Calculated properties

[DFT (PBEsol)] ZnHfN2 (P3m1), +4.5% uniaxial strain along [0001]: volume = 12.3 Å³/atom